At the DFT-r2SCAN level, La$_{2}$AgAuO$_{4}$ in #3 (SL with (m, n) = (2, 2)) shows a mean electron effective mass of 0.68 m_e.
At the DFT-r2SCAN level, ScGaNb2O8 in P2 (1 + 1 superlattice) shows a mean electron effective mass of 1.73 m_e.
At the BLYP level, Al$_{2}$NbVO$_{8}$ in #216 (SL with (m, n) = (1, 1)) (remark: doubtful) shows a mean electron effective mass of 6.63 m_e.
According to OFR2, MgCdZnHgSe4 in Pmm2 (1 + 1 superlattice) has a mean electron effective mass of 0.09 m_e.
According to DFT-r2SCAN, NaCdInS$_{3}$ in #8 has a mean electron effective mass of 0.24 m_e.
At the DFT-PBEsol level, Hf$_{2}$SiGeO$_{8}$ in #13 (SL with (m, n) = (2, 2)) shows a mean electron effective mass of 0.58 m_e.
According to DFT-r2SCAN, CuInSeS in #81 (SL with (m, n) = (2, 2)) (remark: doubtful: the gap is so narrow that the bands may be inverted) has a mean electron effective mass of 0.04 m_e.
According to DFT-HSE06, CsKV$_{2}$N$_{4}$ in #216 has a mean electron effective mass of 0.28 m_e.
At the DFT-r2SCAN level, Sr$_{2}$SiGeO$_{6}$ in #123 (SL with (m, n) = (1, 1)) shows a mean electron effective mass of 0.26 m_e.
At the DFT-r2SCAN level, BaSrCa$_{4}$SeTe$_{5}$ in #8 (SL with (m, n) = (1, 1)) (remark: doubtful) shows a mean electron effective mass of 0.37 m_e.
According to DFT-PBEsol, ZrSnSi$_{2}$O$_{8}$ in #13 (SL with (m, n) = (2, 2)) has a mean electron effective mass of 0.53 m_e.
At the DFT-PBEsol level, NaAgCd$_{2}$In$_{2}$S$_{6}$ in #7 (SL with (m, n) = (2, 2)) shows a mean electron effective mass of 0.14 m_e.